## double perovskite LiNd2OsO6
r2SCAN results
density: 7.96 g cm⁻³
decomposition energy ΔEd (compound minus competing phases): -38 meV/atom

## L10 CoNi
r2SCAN results
density: 9.19 g cm⁻³
decomposition energy ΔEd (compound minus competing phases): 12 meV/atom
E_coh: 4.70 eV/atom
D(EF): 0.62 per eV per atom